Task: estimate the PBEsol result for FeMoCoPt in No. 123 (2 + 2 superlattice).
Answer: volume 12.9 Å³/atom

Q: What does PET-MAD-S 1.6+D3(BJ) (machine-learned potential) give for a 2D slab of Sc2Se3?
A: The ΔHf is -1.86 eV/atom.

Task: estimate the MACE-MPA-0 (machine-learned potential) result for Mn6CoNi in No. 187 (1 + 1 superlattice).
Answer: Hill shear modulus 80.22 GPa, VRH-averaged elastic modulus E 209.9 GPa, stiffness matrix element C11 298.7 GPa, stiffness matrix element C12 152.4 GPa, stiffness matrix element C13 86.05 GPa and stiffness matrix element C33 396.5 GPa

Q: What does r²SCAN give for MgCdSc4O2 in No. 166 (2 + 2 superlattice)?
A: The volume is 16.9 Å³/atom.

Q: What does LDA give for Fe2Co2PtNi in P6mm (1 + 1 superlattice)?
A: The computed Eg is 0.00 eV.

Q: What does PBEsol give for W6SnPb in F4132 (2 + 2 superlattice)?
A: The ΔHf is 0.53 eV/atom.

Q: What does SevenNet-l3i5 (machine-learned potential) give for purple gold (AuAl2)?
A: The Hill shear modulus is 20.96 GPa, the VRH-averaged elastic modulus E is 58.88 GPa, the stiffness matrix element C11 is 124.0 GPa, the stiffness matrix element C12 is 92.06 GPa, the stiffness matrix element C44 is 25.17 GPa and the Poisson's ratio (Hill) is 0.404.

Task: estimate the HSE06 result for La2NiPtGe4 in No. 12 (2 + 2 superlattice).
Answer: density of states within about 0.4 eV of the Fermi energy 0.336 states/eV per atom

Q: What does r²SCAN give for ReGaSi in No. 129 (remark: doubtful)?
A: The harmonic average of the effective mass of holes over crystal directions is 0.208 m_e.

Task: estimate the r²SCAN result for ScInAl2Sb4 in No. 156 (1 + 1 superlattice).
Answer: ΔHf -0.23 eV/atom

Task: estimate the PBEsol result for SrMg2SnGe in I4mm (3 + 3 superlattice).
Answer: density of states within about 0.4 eV of the Fermi energy 0.364 states/eV per atom

Task: estimate the PBEsol result for TaNbB3 in No. 38 (1 + 1 superlattice).
Answer: volume 9.9 Å³/atom

Task: estimate the PBEsol result for Ni2Pd2Si in Cmm2 (2 + 2 superlattice).
Answer: volume 13.2 Å³/atom

Task: estimate the SevenNet-0 (machine-learned potential) result for RuBi in No. 62.
Answer: volume 20.5 Å³/atom

Task: estimate the TASK result for chalcopyrite CuAlSe2.
Answer: electron effective mass 0.19 m_e

Q: What does HSEsol give for a 2D slab of GaSe (two layers, parallel, Se over Se)?
A: The computed Eg is 2.38 eV.

Q: What does r²SCAN give for YOs2 in No. 227?
A: The volume is 17.9 Å³/atom.

Task: estimate the EAM (force field) result for Mo6AlPt in No. 115 (2 + 2 superlattice).
Answer: volume 16.2 Å³/atom

Task: estimate the HSE06 result for BaSr2TeSeS in No. 1 (1 + 1 superlattice).
Answer: mass density 4.504 g/cm³, average nearest-neighbor distance ⟨dNN⟩ 3.113 angstrom, unit cell dimension a 7.906 angstrom, lattice parameter b 7.932 angstrom, unit-cell parameter c 7.936 angstrom and mean S–neighbor distance (6 nearest neighbors) 3.162 angstrom

Task: estimate the LDA result for Fe2Pt2NiAuCu2 in No. 115 (1 + 1 superlattice).
Answer: volume 12.7 Å³/atom

Task: estimate the OFR2 result for NbMo2 in P-3m1.
Answer: density of states within about 0.4 eV of the Fermi energy 0.557 states/eV per atom

Task: estimate the r²SCAN result for CdZn2BiSb in No. 156 (1 + 1 superlattice).
Answer: mass density 7.610 g/cm³, average nearest-neighbor distance ⟨dNN⟩ 2.806 angstrom, unit cell dimension a 4.356 angstrom, unit-cell parameter c 7.620 angstrom, mean Bi–neighbor distance (7 nearest neighbors) 2.968 angstrom and mean Sb–neighbor distance (7 nearest neighbors) 2.876 angstrom

Q: What does rev-vdW-DF2 give for HfZrSn2S8 in No. 11 (2 + 2 superlattice)?
A: The volume is 22.8 Å³/atom.

Task: estimate the HSE06+BSE result for CuC2N3 in No. 63.
Answer: binding energy Eb of the lowest-energy direct exciton 0.809 eV, lowest dipole-allowed exciton energy 3.316 eV and index of refraction n at a wavelength of 589 nm accounting for electron-hole attraction 2.251